[r²SCAN+U] triclinic Sc7V9O24 [P1, No. 1]: formation energy = -3.13 eV per atom
[r²SCAN] tetragonal Ba3Bi2O6 [I4/mmm, No. 139]: formation energy = -2.18 eV per atom
[r²SCAN] tetragonal MgIn2GeN4 [I-4, No. 82]: formation energy = -0.38 eV per atom
[HSE06] monoclinic Ag2B2Te3S [C2, No. 5]: formation energy = 0.01 eV per atom
[r²SCAN] V2GaN MAX phase, nonmagnetic calculation: formation energy = -0.86 eV per atom
[r²SCAN] Y2O2Te [I4/mmm]: formation energy = -3.25 eV per atom
[r²SCAN+U] MgCoF6 [C2/m], no spin: formation energy = -2.43 eV per atom
[r²SCAN] monoclinic Hf4ON [P21/c, No. 14]: formation energy = -1.62 eV per atom